Computed values

Ge (germanium), substitutional nitrogen atom paired with a substitutional tin atom (N_{Ge}–Sn_{Ge}), at the measured lattice, charge -1, Cs symmetry by RPBE (remark: the structure may be metastable in r2SCAN) → mean bond length d_N–Ge from the defect N to its 2 nearest Ge atoms (64-atom host supercell, 1×1×1 k-mesh) 1.927 Å